Simulation summary

Calculations on Zr6FeGa2 (No. 189) with r2SCAN yield a C11 of 177 GPa, a C12 of 73.6 GPa, a C13 of 72.1 GPa, a C33 of 154 GPa and a C44 of 52.3 GPa. Calculations on CaAu6Si2 (No. 123) with r2SCAN yield an imaginary part of the interband dielectric function at 0.5 eV of 48, an imaginary part of the interband dielectric function at 0.75 eV of 31, an imaginary part of the interband dielectric function at 1 eV of 25, an imaginary part of the interband dielectric function at 1.25 eV of 28, an imaginary part of the interband dielectric function at 1.5 eV of 29 and an imaginary part of the interband dielectric function at 2 eV of 17. Measurements on CaS (Fm-3m) find a smallest direct gap of 5.34 eV (NaCl structure, 2 K, at X) and a band gap of 4.43 eV (NaCl type, single crystal, 2 K, indirect, X conduction band to Γ valence band). With HSE06, we obtain for rock-salt CaS a calculated direct band gap of 4.32 eV and a calculated E_g^SOC of 3.38 eV. Calculations on CrMnAl2 (No. 99) with r2SCAN yield a R at λ = 450 nm of 49 %, a R at λ = 550 nm of 51 %, a R at λ = 633 nm of 54 % and a R at λ = 650 nm of 55 %. With r2SCAN, we obtain for Sc2TiInN (No. 123) a formation energy per atom of -1.16 eV/atom. With r2SCAN, we obtain for In7Ga2Sn2 (C2/m) a formation energy per atom of 0.08 eV/atom. Calculations on CaNi2SiP (No. 129) with r2SCAN yield a plasma energy ħω_p of 4.91 eV, an rms Fermi velocity ⟨v_F²⟩^(1/2) of 5.01 ×10⁵ m/s, a λ × ρ_0 of 10.7 ×10⁻¹⁶ Ω m², a lowest plasma frequency ω_p of 4.84 eV, a maximum Drude plasma frequency of 4.94 eV and a ρ_0λ along the best axis of 10.3 ×10⁻¹⁶ Ω m². Calculations on Mg5Pt3 (No. 12) with r2SCAN yield an electron occupation of the 5d subshell per platinum atom of 9.5 and an E_F-referenced center of mass of the occupied Pt 5d partial DOS of -3.16 eV. With r2SCAN+rVV10, we obtain for Ba6Pb2NF (No. 225) an EFG V_zz (Ba) of -7.35 ×10²¹ V/m², an asymmetry parameter of the electric field gradient at Ba of 0.00, an unsigned quadrupole coupling constant (QCC) of Ba of 41.9 MHz, a highest zero-field quadrupole resonance frequency of the Ba nuclei of 21.0 MHz, an EFG V_zz (Pb) of 0.00 ×10²¹ V/m² and an EFG V_zz (N) of 0.00 ×10²¹ V/m². With r2SCAN, we obtain for Ta2Nb2C3 (No. 12) an EFG V_zz (Ta) of -17.8 ×10²¹ V/m², an asymmetry parameter of the electric field gradient at Ta of 0.08, an unsigned quadrupole coupling constant (QCC) of Ta of 1364 MHz, a highest zero-field quadrupole resonance frequency of the Ta nuclei of 292 MHz, an EFG V_zz (Nb) of 1.78 ×10²¹ V/m² and an asymmetry parameter of the electric field gradient at Nb of 0.15. With r2SCAN, we obtain for K4Pa3SnO12 (No. 229) an electron occupation of the 3p subshell per potassium atom of 6.0, an E_F-referenced center of mass of the occupied K 3p partial DOS of -11.66 eV, an electron occupation of the 6d subshell per protactinium atom of 1.7, an E_F-referenced center of mass of the occupied Pa 6d partial DOS of -2.74 eV, an electron occupation of the 5f subshell per protactinium atom of 1.5 and an E_F-referenced center of mass of the occupied Pa 5f partial DOS of -1.58 eV. Calculations on Au12In5Ga2 (No. 12) with r2SCAN yield a density of states at the Fermi level of 0.25 per eV per atom.